Calculated properties

[DFT (PBEsol)] Sc2TeS (space group P6_3/mmc, no. 194), neutral scandium vacancy, supercell of 32 atoms: density of states within about 0.4 eV of the Fermi level = 0.400 states/eV per atom
[DFT (r2SCAN)] Pt5Fe (space group P-62m, no. 189), substitutional nickel impurity at the iron site, 1-in-6 replacement: density of states within about 0.4 eV of the Fermi level = 0.920 states/eV per atom, spin polarisation near the Fermi level = -23.37 %, net spin moment of the cell = 30.31 μB, largest spin moment on one atom = 3.564 μB
[MS2] Al6Cu3Ni (space group P3m1, no. 156): density of states within about 0.4 eV of the Fermi level = 0.246 states/eV per atom
[vdW-DF2] Ga3In5Te8 (space group I4/mmm, no. 139): density of states within about 0.4 eV of the Fermi level = 0.421 states/eV per atom
[hybrid DFT (HSE06)] GaInAs2 (space group R-3m, no. 166): density of states within about 0.4 eV of the Fermi level = 0.426 states/eV per atom
[DFT-LDA] SnPtTa6 (space group Pm-3, no. 200), neutral tin-on-platinum antisite defect, supercell of 32 atoms: density of states within about 0.4 eV of the Fermi level = 1.035 states/eV per atom
[SG4] SnHgCu2STe3 (space group Cm, no. 8), substitutional cadmium impurity at the mercury site, 1-in-4 replacement: density of states within about 0.4 eV of the Fermi level = 0.159 states/eV per atom
[DFT (PBEsol)] TaCr2 (space group Fd-3m), Cu substituting for Ta, 1 in 8: density of states within about 0.4 eV of the Fermi level = 0.857 states/eV per atom
[DFT-LDA] IrGe2 (space group Fm-3m, no. 225), neutral germanium vacancy, supercell of 24 atoms: density of states within about 0.4 eV of the Fermi level = 0.514 states/eV per atom
[AM05] Cr3C2 (space group Cmcm, no. 63): density of states within about 0.4 eV of the Fermi level = 0.784 states/eV per atom
[DFT-LDA] Sc2Te (space group C2/m, no. 12): density of states within about 0.4 eV of the Fermi level = 1.047 states/eV per atom
[MVS] Ni2La2GeSi (space group P4mm, no. 99), neutral nickel vacancy, supercell of 24 atoms: density of states within about 0.4 eV of the Fermi level = 0.822 states/eV per atom
[DFT (r2SCAN)] GaNiNb4 (space group P4/mcc, no. 124), neutral gallium vacancy, supercell of 24 atoms: density of states within about 0.4 eV of the Fermi level = 0.969 states/eV per atom
[hybrid DFT (HSE06)] GaRu4Y4 (space group C2/m, no. 12): density of states within about 0.4 eV of the Fermi level = 0.547 states/eV per atom
[SCAN] AlSr3O (space group Pm-3m, no. 221), substitutional chlorine impurity at the oxygen site, 1-in-8 replacement: density of states within about 0.4 eV of the Fermi level = 0.616 states/eV per atom
[r2SCAN+rVV10] Pt3Ti5 (space group Cmmm, no. 65), substitutional cobalt impurity at the platinum site (next to 4 Pt and 8 Ti), 1-in-12 replacement: density of states within about 0.4 eV of the Fermi level = 1.137 states/eV per atom